Computed values

According to r2SCAN+U, SnVO4 in Cmmm has a free energy of adsorbed OH of 0.35 eV, an overpotential of oxygen evolution of 1.22 V, a free energy of the step from OH to O of 0.98 eV and a distance from 1.6 eV of the free energy of the step from OH to O of 0.62 eV.
According to r2SCAN, C3HfNbTi in #44 has a net moment of 0.00 μB per atom.
At the r2SCAN+U level, Sr16CuCr7Sb8O48 in I4/m shows a volume of 12.2 Å³ per atom.
According to revTPSS, La2Ni3Zn in #166 has an energy of formation of -0.22 eV per atom.
At the r2SCAN level, Ag2ScSn in #123 shows a volume of 19.9 Å³ per atom.
According to r2SCAN, Al2Nb (20-21) in #194 has a surface energy of 1.52 J/m².
At the the study of doping limits (r2SCAN+rVV10, against HSE06's band edges) level, orthorhombic N2SiZn in #33 shows a n-type doping limit below the conduction-band bottom of 0.733 eV and a p-type doping limit above the valence-band top of 1.36 eV.
According to r2SCAN+rVV10, Va(Te)^0 in stannite CdCu2SnTe4 (in the tellurium-rich limit) has a defect formation energy of 1.86 eV.
At the HSE06 level, Bi3S6Tb in #11 (remark: 4f levels left out) shows a theoretical least direct gap of 1.99 eV.
At the r2SCAN level, the (21-30) surface of TiS in P63/mmc shows a surface energy of 1.25 J/m².
At the HSE06 level, Ca2HfO4 in #55 shows a theoretical least direct gap of 5.48 eV, a theoretical band gap with spin-orbit coupling of 5.47 eV, a density of 5.82 g/cm³ and an energy above competing phases of 0 meV/atom.
According to r2SCAN+rVV10, BaTe3Zr in #62 has an energy of formation of -1.48 eV per atom.
According to r2SCAN+rVV10, F6RbSb (11-20) in #148 has a semilocal electron affinity of 4.09 eV and a semilocal ionisation energy of 10.34 eV.
According to r2SCAN, Al6Cu4Sr in #187 has a bulk modulus of 96 GPa.
At the r2SCAN+rVV10 level, 1T-GeTe2 (elements: metals) shows an energy of the cheapest swap of two unlike atoms of 0.08 eV.
According to r2SCAN, Reuss's bound at 300 K, Sc2PtSi3 in Fmmm has a Reuss bulk modulus at 300 K by r2SCAN of 107.2 GPa.
At the r2SCAN level, half-Heusler BiMgNi shows a net moment of 0.00 μB per atom.
According to r2SCAN, a dilute Hf solute in C4NbZr3 in #166 has a heat of solution of Hf of -2.25 eV, a heat of solution of Hf at saturation of -0.06 eV and a change of volume by one atom of Hf of 2.7 Å³.
According to r2SCAN+rVV10, In5PtTb in #123 has a volume of 22.9 Å³ per atom.
According to r2SCAN+rVV10, 1T-Sc2CCl2 in P-3m1 has a net moment of 0.00 μB per atom.
According to r2SCAN, stannite CdCu2GeTe4 (0 0 1) (remark: on (001), O next to Cu, H to Te) has a barrier to splitting adsorbed H2O in r2SCAN of 1.69 eV, a barrier to splitting gaseous H2O in r2SCAN of 1.32 eV, an energy of H2O's fragments side by side in r2SCAN of 1.29 eV and a transition-state energy for splitting H2O in r2SCAN of 1.32 eV.
According to r2SCAN+rVV10, Cu15Ge8Mg8TaTe32 in #82 has a density of 5.47 g/cm³, an energy above competing phases of 88 meV/atom, a cohesive energy of 3.36 eV/atom and a states at Fermi level of 0.18 per eV per atom.
According to r2SCAN+rVV10, Bi2GaIn in #122 has a volume of 34.5 Å³ per atom.
At the RPBE level, CoFe4Ga2 (0001) in #166 shows an adsorption energy of N by RPBE of 0.16 eV.